Computed values

1. Cl_O in a-Ga2O3, charge -1, as a chloride ion, with two electrons trapped near it, with Cl bonded to Ga at 2.30 Å: r2SCAN meta-GGA (remark: a learned potential made the glass; the ion has left its site, so it's more like an interstitial near a neutral vacancy) largest harmonic vibrational wavenumber with only the defect atoms free to move 292 cm-1, q_Bader of that Cl -0.65 e
2. InGaZnO4 in the amorphous phase, In atom (neighbours O at 2.10, 2.11, 2.13, 2.17 and 2.21 Å; nearest metal Zn at 3.16 Å; 5.15 Å from the defect) at an O vacancy holding one H (charge 0; as H on metal; the missing O was bonded to 1 In, 1 Ga and 1 Zn; nearest metals In at 1.9 Å, Zn at 2.0 Å, Ga at 2.3 Å, In at 2.8 Å and In at 3.5 Å): r2SCAN meta-GGA (remark: not checked against measurements; a learned potential made the glass; it may ionize in a larger cell; this method's Ga and In couplings were 30 to 70% too small in two measured radicals; the isotropic part lacks core polarization; this form is never the stable one in HSE06) ¹¹⁵In hyperfine tensor average (Axx + Ayy + Azz)/3 213 MHz, principal value of A(¹¹⁵In) with the smallest magnitude 211 MHz, intermediate-magnitude principal value of the ¹¹⁵In hyperfine tensor 211 MHz, ¹¹⁵In hyperfine coupling tensor principal component (largest in magnitude) 216 MHz
3. single Ru adatom on Cu(111) covered by one pseudomorphic Co layer: transition-state theory on PBEsol (remark: not checked against measurements; the added element's arrangement is assumed; only a scale, as the barrier is under 3 kT) single-path hopping rate in the most favourable direction at 100 °C 1.5e+11 s⁻¹, single-path hopping rate in the most favourable direction at 250 °C 3.3e+11 s⁻¹, single-path hopping rate in the most favourable direction at 400 °C 5e+11 s⁻¹
4. α-cristobalite SiO2(101) terminated by 4.9 non-geminal single silanol groups per nm², reaction Zr-O-H* + HfCl4 → Zr-O-HfCl3* + HCl (next cycle's ligand exchange; following O-H* + ZrCl4 → O-ZrCl3* + HCl and then O-ZrCl3* + H2O → O-ZrCl2(OH)* + HCl and then O-ZrCl2(OH)* + H2O → O-ZrCl(OH)2* + HCl and then O-ZrCl(OH)2* + H2O → O-Zr(OH)3* + HCl; the grafted Zr is bonded to one O and one OH of the surface), A = 1.63 nm² per surface cell: transition-state theory on rev-vdW-DF2//r²SCAN+rVV10 (remark: r2SCAN+rVV10 missed its lab check on barriers; a lower path may exist; the products lie above the transition state) log10 of the number of barrier crossings per second per free site from the gas at 1 Torr, 400 °C 4.0, common logarithm of the rate constant in s⁻¹ for the adsorbed reactant to cross the barrier at 100 °C -1.0, common logarithm of the rate constant in s⁻¹ for the adsorbed reactant to cross the barrier at 200 °C 2.0, common logarithm of the rate constant in s⁻¹ for the adsorbed reactant to cross the barrier at 300 °C 3.9, common logarithm of the rate constant in s⁻¹ for the adsorbed reactant to cross the barrier at 400 °C 5.3
5. hydroxylated monoclinic HfO2(-111), with 2.3 terminal OH and 2.3 bridging OH per nm², surface Hf atom (bonded to 6 O, and to N of the adsorbate; 1.6 Å below the adsorbate-free surface's top heavy atom) beside the adsorbed product of the step (O)2Hf(NMe2)2* + H2O → (O)2Hf(NMe2)(OH)* + HNMe2 (earlier: Hf(NMe2)4 binds at O-H and loses NMe2 as HNMe2, then the grafted group loses NMe2 as HNMe2 to another O-H), coverage 0.76 per nm²: r²SCAN ΔSCF on r²SCAN+rVV10 geometries (remark: its lab check passed, but had no case like this; the product may have lower forms; less sure for a transition metal in a compound) Hf 4f7/2 relative binding energy (substrate line set to zero) 0.08 eV, initial-state contribution to the Hf 4f7/2 core-level shift relative to the substrate peak 0.08 eV, ΔBE_final(Hf 4f7/2) vs. substrate peak 0.00 eV
6. CH3C(O)CHC(CH2)O* → CH2C(O)CHC(CH2)O* + H* on Ru(0001): RPBE//rev-vdW-DF2 forward activation barrier from the adsorbed reactant 0.27 eV
7. beta-Si3N4, Si(N)-Ti(Si) complex, charge +3, Cs symmetry, local vibrational mode: the highest of 4, mainly a stretch of N-Si: r2SCAN meta-GGA (remark: may lie within the host's longitudinal optical band) mode frequency (harmonic) 1139 cm-1, harmonic frequency with the defect's ²⁸Si replaced by ³⁰Si 1135 cm-1
8. gas-phase ion-pair dissociation e⁻ + YBr2 → YBr⁺ + Br⁻ + e⁻: B2GP-PLYP-D3(BJ)//ωB97X-D3(BJ) (remark: not checked against measurements) 0 K thermochemical limit for the reaction 7.61 eV
9. hydroxylated α-Al2O3(0001) surface with 15.3 bridging OH groups per nm², C atom (in a molecule with no bond to the surface; bonded to 2 O and C) of intact adsorbed acetic acid, surface concentration Γ = 0.73 nm⁻²: r²SCAN ΔSCF on r²SCAN+rVV10 geometries (remark: not checked against measurements) initial-state contribution to the C 1s core-level shift relative to C bonded to 2 O and C in gas-phase AcOH -0.37 eV
10. N on O's site in amorphous In-Ga oxide (In:Ga = 2:1), at an O site originally bonded to Ga at 1.83 Å, In at 2.03 Å, In at 2.11 Å, Fermi level at the conduction band minimum, against ½N2 and ½O2: HSE06 hybrid DFT (remark: a learned potential made the glass; not checked against measurements, and a related check on crystals missed; one site in one model) E_f (q = +1) 5.28 eV, E_f (q = -1) 4.36 eV
11. the aqueous cleavage of the Hf-O bond of Hf(OH)3-OHf(OH)3 (a cluster model of HfO2) by water, 3 further explicit waters, in pure water, hydrolysis: LC-ωPBE-D3(BJ)/SMD//B3LYP-D4 (remark: this method missed its lab check; includes the metal's uptake of water; the metal may hold too few waters; forms with a further bridge, which can be much lower, were left out) Gibbs energy change ΔG for forming the prereaction complex from the separated reactants at 25 °C -109.7 kJ/mol, ΔG‡ (Hf–O cleavage, 25 °C, vs. separated reactants) -44.4 kJ/mol, ΔGPC relative to isolated reactants (T = 25 °C) -67.0 kJ/mol
12. the gas-phase dissociation EtC≡CEt⁺ → CH3CH2CC⁺ (rearranged) + C2H5, parent molecule: 3-hexyne: ωB97M-V//ωB97X-D3(BJ) (remark: not checked against measurements) energy of dissociation at 0 K 3.96 eV
13. gas-phase dissociative electron attachment e⁻ + GaMe2(hfac) → GaMe2 + hfac⁻, hfac: hexafluoroacetylacetonato: B2GP-PLYP-D3(BJ)//ωB97X-D3(BJ) (remark: not checked against measurements) 0 K thermochemical limit for the reaction 0.97 eV
14. amorphous InGaZnO_x (In/Ga/Zn molar ratio 4/2/3), O atom (bonded to 4 Zn at 1.91 to 1.97 Å), pristine, quenched model 2: LAK on r²SCAN geometries (remark: such values missed their lab check; a learned potential made the glass) ¹⁷O C_Q -1.72 MHz
15. first transition state in the aqueous cleavage of the Si-Si bond of SiH2-SiH2 in the ring SiH2(SiH2)5 (a cluster model of amorphous silicon) by water, 3 further explicit waters, in pure water, associative path; at this point: Si-O forms and 2 H transfers: ωB97M-V/SMD//B3LYP-D4 Si–Si(leaving group) Wiberg bond index 0.95, IAO partial charge of the central Si 0.53 e, intrinsic atomic orbital (IAO) charge of the departing silicon 0.16 e, Si-O Wiberg bond order (forming bond) 0.37
16. hexagonal Os (#194), aluminum diffusing by the vacancy mechanism, occupying the Os lattice site, associated with a missing Os atom: RPBE on r²SCAN geometries (remark: the same calculation in r2SCAN missed its lab check on differences between solutes) activation energy of diffusion with equilibrium vacancies 5.57 eV, extrinsic diffusion activation energy (fixed vacancy concentration) 2.49 eV
17. polar orthorhombic Hf0.5Zr0.5O2 (space group Pca2_1) with 12.5% of the cations replaced by Y and 6.25% by W, fully relaxed, one Hf13Zr13Y4W2O64 special quasirandom structure (SQS), single-domain, x_1 along the long axis and x_3 along P, with P referenced to fluorite: r2SCAN meta-GGA (remark: not checked against measurements) elastic modulus C44 81 GPa, elastic modulus C55 67 GPa, elastic modulus C66 106 GPa
18. thermal ALD of Mo on Mo(110) from MoOCl3, then N2H4, doses: 10 Pa for 2 s then 100 Pa for 10 s, with 5 s purges: a mean-field microkinetic model on rev-vdW-DF2 (worse than guessing on published processes) (remark: this model missed its lab check; saturation is unsure, as dense layers rebuild the surface; no growth of Mo, with solid MoN favoured; that may be false, as this functional puts deposition too far uphill; not yet steady) net per-cycle Mo growth at 100 °C 0.00 atoms/nm²
19. In in place of one Co atom 3.0 Å below the Co/Si-terminated CoSi(100) surface: r²SCAN+rVV10 on rescaled rev-vdW-DF2 geometries (remark: the same calculation in rev-vdW-DF2 missed its lab check on pure metals; the slab may have a lower magnetic state; the clean slab may be magnetic; metastable, as a structure with a displaced host atom lies over 1 eV lower) reaction energy for substituting In for Co, consuming InH3(g) and releasing 3/2 H2(g) and ferromagnetic Co(s) 1.65 eV
20. bare W(110), AlCl3 adsorbed on a full inhibitor layer of (dimethylamino)trimethylsilane (bound by SiMe3(NMe2) → SiC5H14N* + ½ H2; 2.0 per nm²), 1.48 nm² cell, gas at 10 Pa: transition-state theory on optB88-vdW//r²SCAN+rVV10 (remark: not checked against measurements; with estimated vibrations) log10(equilibrium coverage) of the molecularly adsorbed species at 250 °C, as a fraction of sites and with reactions neglected 0.0
21. rutile TiO2 (P42/mnm), Cu on Ti's site, charge 0, spin 3/2, about C1 symmetry, nucleus: Ti with 6 O at 1.88 to 2.10 Å, 3.49 Å from the atom with the most spin: DD-PBE0 on HSE06 geometries (remark: hardly checked against measurements for such a metal; a lower, rearranged state exists) isotropic hyperfine parameter a for ⁴⁷Ti -0.63 MHz, A_dip(⁴⁷Ti) (A∥ = A_iso + 2A_dip) -0.16 MHz
22. short-circuited W(110)/Pca2_1-Hf0.5Zr0.5O2(001)/W(110) heterostructure, 8 cation planes thick, ordered alloy, bcc W strained to fit the film, abrupt single-domain model, polarization counted from cubic fluorite, with 1/2 F added for each outermost cation at its top interface, polarized away from the top interface, planes counted from the interface that the polarization points away from: r²SCAN+rVV10 (remark: not checked against measurements) LDOS at EF (cation plane 7) 0.0079 per eV per cation, LDOS at EF (cation plane 8) 0.21 per eV per cation
23. gas-phase dissociative ionization e⁻ + AlH2Et → AlH2⁺ + C2H5 + 2 e⁻: PBE0-D3(BJ)//ωB97X-D3(BJ) (remark: not checked against measurements) 0 K thermochemical limit for the reaction 10.29 eV
24. Br-terminated Si(100)-(2×1) (one Br per dimer atom), etch step (*Si)2(*SiBr)SiBr + HF(g) → (*Si)2(*SiBr)SiF + HBr(g) (HF replacing Br), simulation cell of 1.18 nm²: HSE06-D3(BJ)//r²SCAN+rVV10 with a ωB97M-V cluster correction (remark: r2SCAN+rVV10 missed its lab check on barriers) energy barrier from the adsorbed reactants to the transition state 1.29 eV, ETS (relative to separated reactants) 1.15 eV, reverse barrier from the adsorbed products 1.43 eV, effective activation energy Ea,eff (largest rise from any state to any subsequent state, desorption included) 1.29 eV